PBEsol ΔSCF on r2SCAN+rVV10 geometries predicts that a surface Hf atom (bonded to 5 F and 3 O; 1.8 Å below the surface's top heavy atom; one of 3 alike) of fluorinated m-HfO2(-111) at a coverage of 18.3 F atoms nm⁻² (remark: its lab check passed, but had no case like this; the surface is metastable, as it has a lower form; less sure for a transition metal in a compound) has a Hf 4f7/2 chemical shift referenced to the substrate's own Hf 4f7/2 line of 0.76 eV.